At the DFT (PBEsol) level, Ca$_{2}$TiMnO$_{6}$ (#225) (remark: not the ground state) shows a volume of 11 Å³/atom. At the LDA+U level, a nanosheet of ZnH$_{2}$O$_{2}$ shows an electron affinity of 1.7 eV. According to DFT (PBE), scandium niobate (#115) has a lattice constant a of 3.515 Å, a lattice constant c of 5.262 Å, a density of 5.156 g/cm³, a mean distance to the nearest neighbour of 2.013 Å, a shortest distance from O to its first shell of neighbours of 1.974 Å and a longest distance from O to its first shell of neighbours of 2.053 Å. At the DFT (PBEsol) level, chalcopyrite copper indium diselenide (+0.75% isotropic strain within the (001) plane) shows a strain normal to the (001) plane of -1.017 %.